First-principles data

VClBr₃ (Pmn2₁) by DFT (LDA) → formation energy -1.2 eV/atom
In₅PAs₄ (I4̄m2) by SevenNet-l3i5+D3(BJ) (machine-learned potential) → formation energy -0.2 eV/atom
α-quartz silica by rSCAN (remark: doubtful: it includes the strain energy of another functional's geometry) → formation energy -3.1 eV/atom [measured: formation enthalpy -910.94 kJ/mol, or -3.1471 eV/atom (alpha quartz)]
SrZn2GeSi (I4mm) by PET-OMat-S (machine-learned potential) → formation energy -0.3 eV/atom
WRuCo₂ (P4/mmm) by PET-OMat-S (machine-learned potential) → formation energy 0.0 eV/atom
Y₂TiNiCu₂Al₃ (Amm2) by DFT-PBEsol → formation energy -0.4 eV/atom
NaAlS₂ (P4̄m2) by DFT-r2SCAN → formation energy -1.4 eV/atom
HfV2Mo3 (Cmmm) by PET-MAD-S 1.6 (machine-learned potential) → formation energy 0.0 eV/atom